Calculated properties

Ga$_2$Ni$_2$Sc (space group I4/mmm, #139) was studied in DFT-PBEsol, where its density ρ equals 6.844 g/cm3, its average nearest-neighbour interatomic distance equals 2.449 Å, its cell parameter a equals 3.742 Å, its unit cell dimension c equals 10.46 Å and its Ga-site bond length averaged over the 5 nearest neighbours equals 2.355 Å.